Computed values

| Crystal | Space group | System | Method | Remark | Electron effective mass [m_e] |
|---|---|---|---|---|---|
| O3-type NaCoO2 | - | under 15 GPa pressure | revPBE | doubtful | 1.18 |
| cubic Tl3TaSe4 | I-43m, #217 | - | PBEsol | - | 0.59 |
| tetragonal Cs2ClBr | P4/mmm, #123 | - | PBEsol | - | 0.31 |
| SnSiO4 | C2221 | - | r2SCAN | - | 0.54 |
| rhombohedral PbCd3S4 | R3m, #160 | - | PBEsol | - | 0.26 |
| rhombohedral GeSi4C5 | R3m, #160 | at the lattice parameters of SnSi4C5 | PBE | - | 0.39 |
| tetragonal BaCu2O2 | I4_1/amd, #141 | biaxially strained by -3% in the (100) plane | PW91 | - | 0.34 |
| monoclinic LaLuO3 | P2_1/m, #11 | - | PBE | - | 1.50 |